DFT results

[hybrid DFT (HSE06)] 4H-SiC (space group P63mc), Os on Si's site, on the hexagonal site of Si, net spin 0 μB at charge 0 and 1 μB at charge -1 (remark: such barriers missed their lab check, and real ones can be far lower): classical capture barrier from the configuration-coordinate curves (electron capture at charge 0) = 0.01 eV, Marcus capture barrier (electron capture at charge 0) = 0.01 eV